At the PBE0 level, Mg_Hf–Sn_Hf in monoclinic hafnium oxide [P2_1/c] (remark: the host may rearrange around Mg_Hf–Sn_Hf(+1); a lower state of Mg_Hf–Sn_Hf(+1) may be missing; the host may rearrange around Mg_Hf(+1)) shows an E_b (Mg_Hf[+] + Sn_Hf[0] -> (Mg_Hf–Sn_Hf)[+], > 0 is attractive) of 0.31 eV.